[PBEsol ΔSCF on r²SCAN+rVV10 geometries] Si(100)-(2×1), with one Cl on each dimer atom, surface Si atom (bonded to 3 Si, and to C of the adsorbate; 1.9 Å below the adsorbate-free surface's top heavy atom) beside reacted AlMe3 (split into C2H6AlCl (with Cl from the slab, with no bond to the surface) and CH3 (on Si)), coverage 0.85 per nm² (remark: its lab check passed, but had no case like this; other products may be lower): core-level Si 2p3/2 binding energy (from the vacuum level of the adsorbate-free surface, calibrated to one measured line) = 105.18 eV, core-level Si 2p3/2 binding-energy shift (relative to the substrate's own line) = 0.17 eV
[PBEsol ΔSCF on r²SCAN+rVV10 geometries] gaseous silicon dichloride (SiCl2), Si atom (bonded to 2 Cl), isolated molecule: core-level Si 2p3/2 binding energy (from the vacuum level, calibrated to one measured line) = 109.23 eV, core-level Si 2p3/2 binding-energy shift (relative to Si bonded to 4 H in gaseous SiH4) = 2.13 eV
[HSE06 ΔSCF on r²SCAN+rVV10 geometries] non-crystalline HfO₂ carrying 6.7 OH per nm² of surface, Si atom (bonded to O and 3 C) of intact adsorbed SiMe3(OMe), adsorbed at a surface density of 0.84 × 10¹⁴ per cm² (remark: its lab check passed, but had no case like this; one small patch, and a learned potential made the glass): core-level Si 2p3/2 binding energy (from the vacuum level of the adsorbate-free surface, calibrated to one measured line) = 105.94 eV
[PBEsol ΔSCF on r²SCAN+rVV10 geometries] Si-terminated bare CoSi₂(111) surface (outermost trilayer Si-Co-Si), surface Si atom (bonded to 3 Co and 2 Si, and to Cl of the adsorbate; level with the adsorbate-free surface's top heavy atom) beside reacted GeCl4 (split into Cl3Ge (on Co and Si) and Cl (on Co and Si)), adsorbed at a surface density of 0.91 × 10¹⁴ per cm² (remark: its lab check passed, but had no case like this; other products may be lower): core-level Si 2p3/2 binding energy (from the Fermi level, calibrated to one measured line) = 99.90 eV, core-level Si 2p3/2 binding-energy shift (relative to the substrate's own line) = 0.32 eV
[RPBE ΔSCF on r²SCAN+rVV10 geometries] clean (001) face of TiSi₂ in the C54 structure, surface Si atom (bonded to 2 Si and 4 Ti, and to Si of the adsorbate; 0.1 Å below the adsorbate-free surface's top heavy atom) beside intact adsorbed SiF4, adsorbed at a surface density of 0.64 × 10¹⁴ per cm² (remark: its lab check passed, but had no case like this; the thin slab distorts; the surface is metastable, as it has a lower form; a bond of the surface opens): core-level Si 2p3/2 binding energy (from the Fermi level, calibrated to one measured line) = 99.21 eV, core-level Si 2p3/2 binding-energy shift (relative to the substrate's own line) = 0.13 eV
[PBEsol ΔSCF on r²SCAN+rVV10 geometries] α-cristobalite SiO₂ (101) with silanol number αOH = 4.9 nm⁻² (single silanols), Si atom (in Cl4H2NSi2; bonded to 3 Cl and Si) of the adsorbed product of the step O-Si(SiCl3)Cl2* + NH3 → O-Si(SiCl3)Cl(NH2)* + HCl (earlier: Si2Cl6 binds at O-H and loses Cl as HCl; SiCl3 = trichlorosilyl), adsorbed at a surface density of 0.61 × 10¹⁴ per cm² (remark: its lab check passed, but had no case like this; the product may have lower forms): core-level Si 2p3/2 binding energy (from the vacuum level of the adsorbate-free surface, calibrated to one measured line) = 108.62 eV, core-level Si 2p3/2 binding-energy shift (relative to the substrate's own line) = 0.22 eV
[r²SCAN ΔSCF on r²SCAN+rVV10 geometries] clean (111) surface of copper, Si atom (bonded to 2 Cl, and to 3 Cu of the surface) of intact adsorbed SiCl2, adsorbed at a surface density of 1.14 × 10¹⁴ per cm² (remark: its lab check passed, but had no case like this; at best metastable, as a reacted form is lower): core-level Si 2p3/2 binding energy (from the Fermi level, calibrated to one measured line) = 100.38 eV
[RPBE ΔSCF on r²SCAN+rVV10 geometries] bare (100) face of TiN, Si atom (bonded to 3 Cl, and to Ti of the surface) of intact adsorbed Si2Cl6, adsorbed at a surface density of 0.86 × 10¹⁴ per cm² (remark: its lab check passed, but had no case like this; partly dissociated, with a bond stretched by over 18%): core-level Si 2p3/2 binding energy (from the Fermi level, calibrated to one measured line) = 101.61 eV
[HSE06 ΔSCF on r²SCAN+rVV10 geometries] adsorbate-free β-Si₃N₄(0001), surface Si atom (bonded to 3 N, and to C of the adsorbate; 0.1 Å below the adsorbate-free surface's top heavy atom) beside reacted SiMe3Cl (split into C3H8Si (on N and Si), H (on N) and Cl (on Si)), adsorbed at a surface density of 0.67 × 10¹⁴ per cm² (remark: its lab check passed, but had no case like this; the surface is metastable, as it has a lower form; other products may be lower): core-level Si 2p3/2 binding energy (from the vacuum level of the adsorbate-free surface, calibrated to one measured line) = 106.11 eV, core-level Si 2p3/2 binding-energy shift (relative to the substrate's own line) = -0.70 eV
[RPBE ΔSCF on r²SCAN+rVV10 geometries] clean NiSi(010) (Pnma setting, b the shortest axis), surface Si atom (bonded to 4 Ni and Si, and to C of the adsorbate; 0.1 Å above the adsorbate-free surface's top heavy atom; one of 2 alike) beside intact adsorbed thiophene, adsorbed at a surface density of 0.89 × 10¹⁴ per cm² (remark: its lab check passed, but had no case like this; the thin slab distorts; the surface is metastable, as it has a lower form): core-level Si 2p3/2 binding energy (from the Fermi level, calibrated to one measured line) = 99.44 eV, core-level Si 2p3/2 binding-energy shift (relative to the substrate's own line) = -0.23 eV
[HSE06 ΔSCF on r²SCAN+rVV10 geometries] gaseous trimethyl(pyrrolidino)silane (SiMe3(NC4H8)), Si atom (bonded to N and 3 C), one molecule in free space: core-level Si 2p3/2 binding energy (from the vacuum level, calibrated to one measured line) = 105.73 eV, core-level Si 2p3/2 binding-energy shift (relative to Si bonded to 4 H in gaseous SiH4) = -1.37 eV
[r²SCAN ΔSCF on r²SCAN+rVV10 geometries] (2×2)-O_hcp/Ru(0001) at θ_O = 0.25, Si atom (bonded to N and 3 C) of intact adsorbed SiMe3(NEt2), adsorbed at a surface density of 0.99 × 10¹⁴ per cm² (remark: its lab check passed, but had no case like this; the hole is probably overscreened in this small cell): core-level Si 2p3/2 binding energy (from the Fermi level, calibrated to one measured line) = 100.46 eV